Calculated properties

A neutral O vacancy (next to 1 W) in Ba3Sc2WO9 (P-3m1) (30-atom cell, from the pure elements) was studied in DFT (PBEsol) (remark: doubtful), where its energy of formation equals 6.06 eV.
Within MACE-MPA-0 (machine-learned potential), neutral antisite barium on the lead sublattice in BaPbSn₂O₆ (Pmm2, No. 25) (40-atom cell, chemical potentials of the pure elements) is found to have an energy of formation of -4.00 eV.
A neutral Ag-on-Y antisite (site 2 of 3) in CaY3Ag4 (P4/mmm) (32-atom cell, from the pure elements) was studied in r2SCAN meta-GGA, where its energy of formation equals 1.04 eV.
Neutral antisite silicon on the platinum sublattice (site 2 of 3) in Ca₂ScPt₄Si₃ (C222, No. 21) (30-atom cell, chemical potentials of the pure elements) was studied in r2SCAN meta-GGA (remark: doubtful: it includes the strain energy of another functional's geometry), where its energy of formation equals 1.79 eV.